Simulation summary

[PBE0-D3(BJ)//ωB97X-D3(BJ)] gas-phase dissociation BMe2(NH2) → BMe(NH2) + CH3 (remark: not checked against measurements): ΔE_diss(0 K) = 4.30 eV
[r2SCAN-D4//ωB97X-D3(BJ)] InCl3(AsH3)(g) dissociating to InCl3(g) and AsH3(g) (remark: not checked against measurements): ΔE_diss(0 K) = 0.58 eV
[r2SCAN-D4//ωB97X-D3(BJ)] the gas-phase dissociation GaMe2(NMe2) → GaMe2 + NMe2 (remark: not checked against measurements): ΔE_diss(0 K) = 3.18 eV
[ωB97M-V//ωB97X-D3(BJ)] gas-phase dissociation AlMe(OtBu) → Al(OtBu) + CH3 (remark: not checked against measurements): ΔE_diss(0 K) = 1.24 eV
[B2GP-PLYP-D3(BJ)//ωB97X-D3(BJ)] dissociation of MoOS into MoS and O in the gas phase (remark: not checked against measurements): ΔE_diss(0 K) = 6.69 eV
[r2SCAN-D4//ωB97X-D3(BJ)] gas-phase dissociation Ru(cod)(CO)3 → Ru(CO)3 + cod, cod: 1,5-cyclooctadiene (remark: not checked against measurements): ΔE_diss(0 K) = 2.52 eV
[r2SCAN-D4//ωB97X-D3(BJ)] gas-phase dissociation RuCpEt(CO) → RuCpEt + CO (remark: not checked against measurements): ΔE_diss(0 K) = 2.58 eV
[r2SCAN-D4//ωB97X-D3(BJ)] gas-phase dissociation CoCp(PH3) → CoCp + PH3 (remark: not checked against measurements): ΔE_diss(0 K) = 1.90 eV